Computed values

DFT (LDA) predicts that La3NbO7 [Cmcm] (remark: doubtful) has an effective mass of electrons of 1.47 m_e.
AM05 predicts that Ge3N2O3 [Cmc21] has an effective mass of electrons of 0.22 m_e.